First-principles data

crystal; space group; case; functional; result; measured
cubic Li3VTe4; P-43m; -; HSE06 hybrid DFT; "ρ_calc 3.357 g/cm^3; average nearest-neighbor distance 2.593 Å; a-axis length 6.604 Å; mean distance between the lithium site and the 4 closest atoms 2.759 Å"; -
rhombohedral AgTlS2; R-3m; -; HSE06 hybrid DFT; calculated band gap Eg 0.00 eV; AgTlS2 (phase not stated): band gap 1.1 eV
hexagonal HfMoN2; P-6m2; pressure: 8 GPa; r2SCAN meta-GGA; mean atomic volume 10.8 Å³ per atom; -
Mo2VN; P63/mmc; -; SevenNet-0 (machine-learned potential); "VRH shear modulus G 37.26 GPa; E_VRH 107.6 GPa; elastic constant C11 418.4 GPa; elastic constant C12 330.0 GPa; elastic constant C13 226.0 GPa; elastic constant C33 459.5 GPa"; -